Formula, System, Functional, Remark, Result
antipolar orthorhombic Pbca Hf0.5Zr0.5O2 with 1.56% uncompensated O vacancies on the O sites, "Hf16Zr16O63 SQS supercell, one configuration, matched to the polar phase's (111) plane at 0% biaxial strain, own lowest-energy orientation", DFT (r2SCAN), not checked against measurements, energy relative to the polar Pca21 film -13.8 meV per formula unit
monoclinic Ga2O3, "v(Ga)–S(O) center, Ga site: 4-fold O coordination, mean distance 1.84 Å, O site: 3-fold Ga coordination, mean distance 1.87 Å, net moment 0 μB (q = +1) and 1 μB (q = 0)", DFT (r2SCAN), one charge is never the lowest (negative U); the same atoms are lower as another defect; it has rearranged away from the named sites; this method missed its lab check, transition level above valence band (+1/0) 2.70 eV; transition level below conduction band (+1/0) 0.33 eV
gas-phase ligand exchange Cu(dmap)2 + Zn(C2H5)2 → Cu(C2H5)(dmap) + Zn(C2H5)(dmap), dmap: 1-dimethylamino-2-propoxide, r²SCAN-D4//ωB97X-D3(BJ), not checked against measurements, reaction enthalpy at 298 K 41.4 kJ/mol
a-Ga-Zn-O (cation ratio Ga:Zn = 1:2), "O atom (neighbours Ga at 1.83 Å (which has 4 O), Zn at 1.90 Å (4 O), Zn at 1.96 Å (5 O)), non-defective cell, melt-quench realization 3, spectrum broadened by 1 eV, photon energies calibrated using the experimental ZnO peak", r²SCAN with a full core hole, such values missed their lab check; a learned potential made the glass, onset of the O K-edge absorption (where the cross-section reaches 0.25 Mb) 532.09 eV; centroid of the O K-edge absorption (over 528 to 548 eV) 538.41 eV; peak energy of the O K-edge absorption (1st of 3 peaks) 534.8 eV; peak energy of the O K-edge absorption (2nd of 3 peaks) 536.3 eV; peak energy of the O K-edge absorption (3rd of 3 peaks) 542.4 eV